Calculated properties

[DFT (r2SCAN)] m-HfO₂(010) with TiN(001) top and bottom electrodes and 3.7 additional O atoms per nm², Hf atom (bonded to 5 O at 1.94 to 2.25 Å and 1 H at 2.21 Å; bonded to the added H; 3.0 Å into the monoclinic HfO2(010) from the electrode's outer plane) at H on O's site (2.0 Å into the monoclinic HfO2(010) from the electrode's outer plane) in a stack (remark: one small model of the interface): Bader charge of Hf (ground state) = 2.66 e, gain of electrons on the atom with a core hole (in the bands within about 1 eV of the Fermi level) = 0.41
[DFT (r2SCAN)] rhombohedral LaAlO₃, (Hf_Al + Hᵢ) complex, charge 0, atom: Hf with 1 H at 1.88 Å and 6 O at 2.02 to 2.10 Å, part of the defect: Bader charge of Hf (ground state) = 2.48 e
[DFT (r2SCAN)] alpha-quartz GeO₂ (P3₁21, no. 152), (F_O + Hf_Ge) complex, charge +1, atom: Hf with 5 O at 1.89 to 2.43 Å, part of the defect: Bader charge of Hf (ground state) = 2.60 e
[r²SCAN on r²SCAN+rVV10 geometries] amorphous HfO₂ with 6.7 F atoms/nm², surface Hf atom (bonded to 5 O and F, and to Cl of the adsorbate; 3.4 Å below the adsorbate-free surface's top heavy atom) beside reacted Si2Cl6 (split into Cl5FSi2 (with F from the slab, on Hf) and Cl (on Hf)), adsorbed at an areal density of 0.84/nm² (remark: one small patch, and a learned potential made the glass; the surface is metastable, as it has a lower form; other products may be lower): Bader charge of Hf (ground state) = 2.62 e, Bader charge of Hf (with the core hole, counting its charge) = 2.76 e